Simulation summary

Calculations on the (130) facet of orthorhombic ordered PbZr0.2Ti0.8O3 (space group Cmm2) (PbO-terminated, with O beneath, from the bulk band edges) with r²SCAN yield an ionization potential (IP) of 5.5 eV. With r²SCAN with HSE06 band edges, we obtain for O(i) in rhombohedral Si5O25P6 (space group R-3) (in the growth regime where the defect forms most readily) (remark: further charges may be stable) an E_f(q = 0, E_F = E_VBM) of 3.70 eV, an E_f(q = -1, E_F = E_VBM) of 6.55 eV and an E_f(q = -2, E_F = E_VBM) of 10.86 eV. Calculations on the (10-1) facet of triclinic SnCuF6 (space group P-1) (terminated by a half-occupied layer of F, with 2 F and CuSn beneath, from the bulk band edges) with HSE yield an E_vac − E_CBM of 5.4 eV. Calculations on neutral Vac(Au) in monoclinic Au2Ca5 (space group C2/c) (Au-rich regime) with r²SCAN yield a formation enthalpy of 2.2 eV. With r²SCAN, we obtain for cubic SnAuCa (space group F-43m) a formation energy of -0.7 eV atom⁻¹. With r²SCAN with HSE06 band edges, we obtain for K(i) in scheelite-type TcKO4 (remark: further charges may be stable) a ZPL (h⁺ capture at q = 0) of 3.05 eV, a lattice reorganization energy λ (h⁺ capture, initial q = 0) of 0.93 eV, an average vibrational quantum for hole capture by a center of charge 0 of 78 meV, a classical activation energy for non-radiative capture of a hole by the defect with charge 0 of 1.22 eV, a luminescence band maximum for radiative capture of a hole by the defect with charge 0 of 2.13 eV and an emission linewidth at 300 K for hole capture by the 0 charge state of 0.66 eV. Calculations on Ta as a dilute alloying solute in D023-Ga3Zr (space group I4/mmm) with r²SCAN (remark: it replaces Zr) yield an enthalpy of dissolution per solute atom at saturation of 0.42 eV and a solute misfit volume of -6.2 Å³ per solute atom. With r²SCAN, we obtain for the (100) facet of cubic Rh2Eu (space group Fd-3m) (terminated by a half-occupied layer of Eu, with 2 Rh beneath) a WF of 3.2 eV. With r²SCAN, we obtain for the (010) surface of LiZn(CO3)(OH) (space group Pmn21) (ending in O over Zn, from the bulk band edges) an ionization potential (IP) of 7.1 eV. Calculations on the (100) facet of cubic InHfCu2 (space group Fm-3m) (terminated by a half-occupied layer of Cu, with HfIn beneath) with r²SCAN yield a WF of 4.4 eV. Calculations on C(O) in monoclinic Cd2P6O17 (space group P2_1/c) (Wyckoff site 2a, x = 0, y = 0, z = 0) with r²SCAN with HSE06 band edges (remark: By its imaginary polar vibration the perfect crystal would distort at 0 K, and these numbers are for the undistorted form) yield a double acceptor level (-2/-1) above E_v of 4.96 eV and a double acceptor level (-2/-1) below E_c of 1.48 eV. With DD-RSH-CAM, we obtain for F(O) in wurtzite BeO (remark: further charges may be stable) a transition level (-1/+1) above E_v of 9.31 eV and a transition level (-1/+1) below E_c of 2.40 eV.